DFT results

1. MnPtCoGe (#216): r2SCAN-L DOS within ~0.2 eV of EF 0.319 states/eV per atom, mean carrier speed at the Fermi energy 5.314 10⁵ m/s, DOS spin polarization near EF 43.30 %, highest spin moment of any atom 3.810 μ_B
2. W2SnS6 (#156): rev-vdW-DF2 DOS within ~0.2 eV of EF 0.085 states/eV per atom
3. Ce2N2Cl5 (#65): r²SCAN DOS within ~0.2 eV of EF 1.179 states/eV per atom
4. PdAu2In2 (P-3m1): LDA (VWN) DOS within ~0.2 eV of EF 0.376 states/eV per atom
5. Ti5WRe4 (P4/mmm), at 4 GPa: HSE DOS within ~0.2 eV of EF 0.778 states/eV per atom, polycrystalline shear modulus in the Voigt-Reuss-Hill approximation 50.59 GPa, modulus of elasticity (Hill average) 142.2 GPa, C11 359.2 GPa, C12 211.8 GPa, C13 206.0 GPa
6. MgRuCo2C (#123), +3% biaxial strain parallel to (001): optPBE-vdW DOS within ~0.2 eV of EF 0.968 states/eV per atom, DOS spin polarization near EF -64.41 %, highest spin moment of any atom 0.923 μ_B, MAE (positive for easy axis) -0.057 meV per atom, MCA energy density (+ easy axis, − easy plane) -0.770 MJ/m³, orbital moment m_orb of the most strongly magnetic element 0.024 μ_B
7. Sc6PtS2 (#189): LDA DOS within ~0.2 eV of EF 1.209 states/eV per atom
8. In2Al3N3P2 (R3m), +3% uniaxial strain along [0001], other dimensions held: r²SCAN DOS within ~0.2 eV of EF 0.069 states/eV per atom, E(ε) − E(0) 11.44 meV per atom, uniaxial stress σ (positive in tension) 7.690 GPa
9. Sc4SiGe3 (#8): r2SCAN+D3(BJ)+SOC DOS within ~0.2 eV of EF 0.468 states/eV per atom
10. Hf2S2SeTe (#8), pressure: 4 GPa: r2SCAN+D3(BJ) DOS within ~0.2 eV of EF 0.056 states/eV per atom
11. PtPdSi2 (P21/m), +3.6% biaxial strain in the (010) plane: GGA-PBEsol DOS within ~0.2 eV of EF 0.273 states/eV per atom, E(ε) − E(0) 20.85 meV per atom, average in-plane stress (tensile positive) 5.754 GPa
12. cobalt digermanide (#139): HSE DOS within ~0.2 eV of EF 0.389 states/eV per atom, mean carrier speed at the Fermi energy 7.202 10⁵ m/s, polycrystalline shear modulus in the Voigt-Reuss-Hill approximation 42.58 GPa, modulus of elasticity (Hill average) 115.8 GPa, energy per atom referenced to the I4/mcm structure 320.5 meV per atom, VRH Poisson's ratio 0.359
13. HfTaF6 (#225): LDA (remark: doubtful: a missing or small moment may come from starting with too little spin, or none) DOS within ~0.2 eV of EF 1.056 states/eV per atom
14. AcRuCoO6 (#149), -3% equibiaxial strain in (10-10), other strain components zero: r²SCAN DOS within ~0.2 eV of EF 0.347 states/eV per atom, DOS spin polarization near EF 99.98 %, highest spin moment of any atom 1.622 μ_B, E(ε) − E(0) 25.71 meV per atom, average in-plane stress (tensile positive) -10.66 GPa
15. Sc3CuZn2CdSi2 (Amm2): BEEF-vdW DOS within ~0.2 eV of EF 0.320 states/eV per atom
16. HfTi2Ga4 (#71), pressure: 16 GPa: vdW-DF DOS within ~0.2 eV of EF 0.414 states/eV per atom